First-principles data

LDA predicts that Mg<sub>Cu</sub> in copper(I) hexafluoroantimonate in P-31c (on 1 of 6 sublattice sites) has a density of states within about 0.4 eV of the Fermi energy of 0.155 states/eV per atom.
r²SCAN+rVV10 gives ordered In<sub>0.75</sub>Ga<sub>0.25</sub>Se in Cm an electron effective mass m* of 0.12 m₀.
r²SCAN+D3(BJ) gives As substituting for S (site 1 of 2) in 4Hb-TaS2 in P63/mmc (1 in 24) a cell parameter a of 3.346 Å, a c lattice constant of 23.69 Å, an average distance from the impurity site to the 3 nearest atoms of 2.559 Å and an atomic volume change ΔΩ/Ω<sub>0</sub> of 0.032 %.
MACE-MPA-0 (machine-learned potential) predicts that Pt<sub>Ni</sub> (next to 12 Ni) in Ni<sub>7</sub>Sn in Fm-3m (on 1 of 28 sublattice sites) has a substitution energy of -0.76 eV.
r2SCAN gives a (110)-oriented surface of Co<sub>4</sub>PdNi in Amm2 (slab thickness = 5.4 Å) a WF of 4.49 eV.
mTASK predicts that Bi<sub>Sn</sub> (4-fold site) in CaSn<sub>2</sub>S<sub>4</sub> in Ama2 (Bi doping level: 25%) has a calculated largest spacing between adjacent energy levels near the Fermi level of 0.693 eV and a calculated energy of the lowest unoccupied state relative to the highest occupied state of 0.000 eV.
N12 gives a 2D sheet of TaMoS<sub>2</sub>Se<sub>2</sub> in P2/m (2L) a density of states within about 0.2 eV of the Fermi energy of 0.544 states/eV per atom.
HSE06 gives a (100)-oriented surface of La<sub>2</sub>Ni<sub>4</sub>P<sub>3</sub> in I-4m2 (slab thickness = 5.9 Å) a density of states within about 0.2 eV of the Fermi energy of 0.433 states/eV per atom.
PBEsol predicts that Mo substituting for Ta in TaCo3 in I4/mmm (20% Mo) has a cell parameter a of 3.591 Å, a c lattice constant of 7.226 Å, an average distance from the impurity site to the 12 nearest atoms of 2.518 Å and an atomic volume change ΔΩ/Ω<sub>0</sub> of -0.997 %.
r2SCAN gives Ge<sub>In</sub> in Sc<sub>2</sub>InSe in R-3m (on 1 of 7 sublattice sites) a density of states within about 0.4 eV of the Fermi energy of 0.434 states/eV per atom.
PBEsol predicts that N<sub>O</sub> (site 2 of 3) in Pb<sub>3</sub>Hf<sub>2</sub>SnO<sub>9</sub> in P3m1 (on 1 of 18 sublattice sites) has a substitution energy of 5.18 eV.
HSE06 predicts that Sn<sub>Si</sub> (site 3 of 3) in ordered PdGe<sub>0.25</sub>Si<sub>0.75</sub> in Pm (on 1 of 12 sublattice sites) (remark: doubtful: it includes the strain energy of another functional's geometry) has a substitution energy of 0.22 eV.